First-principles data

At the r²SCAN+U level, the (213̄1) surface of CrO₆Sc₃ in #148 (remark: may be polar) shows an E_surf of 1.6 J m-2.
At the r²SCAN level, the (103) surface of Ni₃P₄Sc₂ in #115 (remark: on the NiP side of (103), next to P and Sc) shows an adsorption energy ΔE_ads of H₂ dissociated into neighboring fragments, calculated with r2SCAN of -0.71 eV.
According to r²SCAN+rVV10, CNZr₂ in #166 has a K0 of 251 GPa.
At the r²SCAN+U level, Ca4MnO5 in I4/m shows an average volume per atom of 13 Å3/atom.
According to HSEsol, GeIn₂Se in #122 has a calculated electronic band gap of 0.5 eV.
At the r²SCAN+rVV10 level, an iron interstitial defect in ordered CdSe₀.₂₅S₀.₇₅ in #31 (remark: may include the filling of a band) shows a binding energy (BE) of one additional Fe atom of -2.87 eV.
At the r²SCAN level, LaMg₂Pd in #63 shows an average volume per atom of 24 Å3/atom.
According to r²SCAN, Pr2Ti2O5S2 in I4/mmm has an E_form of -3.2 eV per atom.
According to r²SCAN, B₂Ca₃Ni₇ in #166 has an E_form of -0.3 eV per atom.
According to r²SCAN, a nitrogen interstitial defect in Gd₃O₂₄Y₁₃ in #1 (remark: with one O atom pushed out of its site) has a binding energy (BE) of one additional N atom of -3.67 eV and an effective volume of one added nitrogen atom of 6.7 Å3.
At the r²SCAN+U level, a hydrogen interstitial defect in zircon-type gadolinium vanadate shows a binding energy (BE) of one additional H atom of -0.52 eV, an effective volume of one added hydrogen atom of 3.5 Å3 and a H-induced change in net cell magnetic moment (one atom added) of 1 μ_B.
At the r²SCAN level, GeHfPd₅ in #123 shows a total magnetic moment per atom of 0.0 μB per atom.